Calculated properties

ZrB₂ [P6/mmm], vacancy-mediated migration of tin, on Zr's site, paired with a vacancy of Zr by DFT (r2SCAN) (remark: not checked against measurements; activation energies built on it missed their lab check) → migration barrier within the (001) plane 5.07 eV, upper bound on the migration barrier for three-dimensional diffusion 8.60 eV, maximum saddle-point energy of the dopant-moving jumps, with the lowest dopant–vacancy pair as zero 0.67 eV
Hf [P6₃/mmc], vacancy-mediated migration of molybdenum, on Hf's site, paired with a vacancy of Hf by RPBE on r2SCAN geometries (remark: not checked against measurements) → migration barrier within the (001) plane 0.61 eV, upper bound on the migration barrier for three-dimensional diffusion 0.66 eV, maximum saddle-point energy of the dopant-moving jumps, with the lowest dopant–vacancy pair as zero 0.61 eV, E_b(solute–vacancy), with E_b > 0 for attraction 0.13 eV
diffusion of the pair of substitutional Mo and a vacancy on Ni sites along the Σ5 (310)[001] symmetric tilt grain boundary in CsCl-type NiAl by DFT (PBEsol) (remark: not checked against measurements; a path might leave an antisite behind; may depend on the cell's width; a lower path may exist) → migration barrier along [13̄0] 3.91 eV, excess migration barrier over bulk for the easiest direction -0.36 eV, migration barrier in the easiest direction minus the bulk's, plus the segregation energy -1.41 eV
diffusion of the pair of substitutional S and a vacancy on Ni sites along the coincidence interface of NiAl(110) with two sheets of graphene, matched at 9:20 surface cells, rotated by 30°, graphene strained by 0.8% and -1.2% by r2SCAN+rVV10 (remark: the same calculation in r2SCAN missed its lab check; an idealized interface; a path might leave an antisite behind) → migration barrier along [11̄0] 2.07 eV, excess migration barrier over bulk for the easiest direction -0.92 eV, migration barrier in the easiest direction minus the bulk's, plus the segregation energy -3.85 eV
NbAl3 [I4/mmm], Mo migration by the vacancy mechanism, starting from Mo on Al's site and a vacancy of Al, whose lowest pair has Mo moved to Nb's site by RPBE on r2SCAN geometries (remark: not checked against measurements; an upper bound; activation energies built on it missed their lab check) → migration barrier within the (001) plane 1.56 eV, upper bound on the migration barrier for three-dimensional diffusion 1.81 eV, maximum saddle-point energy of the dopant-moving jumps, with the lowest dopant–vacancy pair as zero 1.30 eV
Mo [Im3̄m], vacancy-mediated migration of calcium, on Mo's site, paired with a vacancy of Mo by optB86b-vdW on r2SCAN geometries (remark: not checked against measurements) → activation energy for migration in three dimensions 1.46 eV, maximum saddle-point energy of the dopant-moving jumps, with the lowest dopant–vacancy pair as zero 0.27 eV, E_b(solute–vacancy), with E_b > 0 for attraction 0.50 eV
diffusion of the Si vacancy along the coincidence interface of Si-terminated NiSi2(111) with O-terminated α-quartz SiO2(0001), matched at 7:4 surface cells, rotated by 19.1°, SiO2 strained by 2.4% and 2.4% by DFT (PBEsol) (remark: the same calculation in r2SCAN missed its lab check; an idealized interface) → migration barrier along [1̄01] 1.48 eV, migration barrier along [12̄1] 1.48 eV, excess migration barrier over bulk for the easiest direction 0.23 eV, migration barrier in the easiest direction minus the bulk's, plus the segregation energy 0.37 eV
TiAl3 [I4/mmm], Sc migration by the vacancy mechanism, on Al's site, paired with a vacancy of Al by PBEsol on r2SCAN geometries (remark: not checked against measurements; an upper bound; activation energies built on it missed their lab check) → migration barrier within the (001) plane 1.72 eV, upper bound on the migration barrier for three-dimensional diffusion 2.33 eV, maximum saddle-point energy of the dopant-moving jumps, with the lowest dopant–vacancy pair as zero 0.82 eV
fcc Pt, diffusion of the Ge_Pt-V_Pt complex, path: the lowest for long-range travel by DFT (PBEsol) → diffusion barrier 0.96 eV
TiSi [Pnma], interstitial gold (Auᵢ) diffusion, axes b < c < a by optB86b-vdW on r2SCAN geometries (remark: not checked against measurements) → migration energy along [010] 1.98 eV, activation energy for migration in three dimensions 2.36 eV, highest saddle-point energy along the Au diffusion path relative to bulk Au 6.17 eV, true interstitial energy above the ground-state configuration on a host lattice site 0.48 eV, migration barrier for purely interstitial diffusion, without occupying a host lattice site 1.50 eV
HfN [Fm3̄m], vacancy-mediated migration of beryllium, on N's site, paired with a vacancy of N by optB86b-vdW on r2SCAN geometries (remark: not checked against measurements; activation energies built on it missed their lab check) → activation energy for migration in three dimensions 3.96 eV, maximum saddle-point energy of the dopant-moving jumps, with the lowest dopant–vacancy pair as zero 3.96 eV
TaN [P6̄m2], vacancy-mediated migration of germanium, on N's site, paired with a vacancy of N by DFT (r2SCAN) (remark: not checked against measurements; activation energies built on it missed their lab check) → migration barrier within the (001) plane 4.79 eV, upper bound on the migration barrier for three-dimensional diffusion 7.67 eV, maximum saddle-point energy of the dopant-moving jumps, with the lowest dopant–vacancy pair as zero 3.81 eV
TiSi₂ [Cmcm], interstitial cobalt (Coᵢ) diffusion, axes a < c < b by PBEsol on r2SCAN geometries (remark: not checked against measurements) → migration energy along [100] 3.70 eV, upper-bound migration barrier for diffusion in the (010) plane 3.94 eV, upper bound on the migration barrier for three-dimensional diffusion 3.94 eV, highest saddle-point energy along the Co diffusion path relative to bulk Co 3.33 eV
Ni₂Si [Pnma], vacancy-mediated migration of hafnium, on Ni's site, paired with a vacancy of Ni, axes b < a < c by DFT (r2SCAN) (remark: not checked against measurements; activation energies built on it missed their lab check) → migration energy along [100] 1.98 eV, upper-bound migration barrier for diffusion in the (001) plane 2.00 eV, upper bound on the migration barrier for three-dimensional diffusion 2.28 eV, maximum saddle-point energy of the dopant-moving jumps, with the lowest dopant–vacancy pair as zero 1.98 eV
diffusion of the interstitial N in bulk RuAl by DFT (r2SCAN) (remark: this method missed its lab check) → migration barrier E_m 1.97 eV
W [Pm3̄n], interstitial rhodium (Rhᵢ) diffusion by PBEsol on r2SCAN geometries (remark: not checked against measurements; activation energies built on it missed their lab check) → activation energy for migration in three dimensions 0.42 eV